First-principles data

compound & space group & case & functional & remark & result \\
\hline
niobium(IV) carbide & Fm-3m & interstitial Pt diffusion & r²SCAN & - & Bader charge of Pt in the lowest-energy configuration -1.10 e; Pt magnetic moment in the lowest-energy configuration 0 μ_B; ΔV_rel (ground state) 21.9 Å3; nearest platinum-carbon separation in the lowest-energy state 2.12 Å; nearest platinum-niobium separation in the lowest-energy state 2.48 Å \\
Pt(111), with a quarter layer of O in fcc hollows (2×2) & - & surface Pt atom (bonded to 9 Pt, and to C of the adsorbate; 1.0 Å below the adsorbate-free surface's top heavy atom; one of 2 alike) beside the adsorbed product of the step Ru(dmbd)(CO)3 → Ru(dmbd)(CO)2* + CO* (dmbd = 2,3-dimethylbutadiene), coverage 0.94 per nm² & r2SCAN on r2SCAN+rVV10 geometries & the program warned about the relaxation's electronic state; the product may have lower forms & Bader charge on Pt in the ground state 0.00 e; atoms-in-molecules (AIM) charge on Pt with the core vacancy present and its charge counted 0.08 e; max–min spread in initial-state Pt 4f7/2 chemical shifts among like atoms 0.39 eV \\